Simulation summary

At the EAM (force field) level, Ag5Pt6 [C2/m, no. 12] shows a volume of 15 Å³ per atom. At the vdW-DF-cx level, the (010) IrSn4 surface [Ccce, no. 68] (film thickness 5.7 Å) (remark: doubtful) shows a density of states within about 0.2 eV of the Fermi level of 0.588 states/eV per atom. At the GGA-PBEsol level, Sc3RhNi2Si3 [Amm2] shows a reflectance at 589 nm of 47.84 %, a refractive index at 589 nm of 3.329, an extinction coefficient at 589 nm of 2.605, a refractive index at 193 nm of 1.692 and an extinction coefficient at 193 nm of 2.054. According to HSE, the (100) surface of EuC2 [I4/mmm] (7.6 Å film) has a computed band gap of 0.0 eV.